{"formula": "asymmetric 35.4° grain boundary (1 -4 1)/(-11 -4 5) (Σ27) in bcc Mo", "xc": "LAK + Landauer transport", "remark": "the same calculation in r2SCAN missed its lab check; a form of nearly equal energy has another resistance", "ASR (area-specific resistance) [fΩ m²]": 0.996, "average probability that an electron coming from the (1 -4 1) grain is reflected [%]": 54.4, "average probability that an electron coming from the (-11 -4 5) grain is reflected [%]": 53.5, "G/A (Landauer) [×10¹⁵ S/m²]": 0.5414}
{"formula": "Σ31 (651)[-111] symmetric tilt grain boundary in fcc Ir", "xc": "PBEsol + Landauer transport", "remark": "the same calculation in r2SCAN missed its lab check", "ASR (area-specific resistance) [fΩ m²]": 0.508, "average reflection probability R [%]": 50.8, "G/A (Landauer) [×10¹⁵ S/m²]": 0.9996}
{"formula": "asymmetric Σ3 (110)/(114)[1-10] tilt grain boundary in CsCl-type NiAl", "xc": "PBEsol + Landauer transport", "remark": "the same calculation in r2SCAN missed its lab check on pure metals' clean boundaries", "ASR (area-specific resistance) [fΩ m²]": 0.704, "average probability that an electron coming from the (110) grain is reflected [%]": 42.6, "average probability that an electron coming from the (114) grain is reflected [%]": 41.1, "G/A (Landauer) [×10¹⁵ S/m²]": 0.5935}
{"formula": "Σ77 (645)[11-2] symmetric tilt grain boundary in bcc W", "xc": "PBEsol + SOC + Landauer transport", "remark": "the same calculation in r2SCAN missed its lab check", "ASR (area-specific resistance) [fΩ m²]": 1.46, "average reflection probability R [%]": 53.4, "G/A (Landauer) [×10¹⁵ S/m²]": 0.3669}
{"formula": "fcc-Cu(001)/N/fcc-Cu(001) with an interfacial N areal density of 7 nm⁻²", "case": "listed from the bottom up, close-packed rows parallel", "xc": "PBEsol + Landauer transport", "remark": "the same calculation in r2SCAN missed its lab check on sharp joins of pure metals; an idealized interface", "ASR (area-specific resistance) [fΩ m²]": 1.08, "average reflection probability R [%]": 54.5, "G/A (Landauer) [×10¹⁵ S/m²]": 0.5062}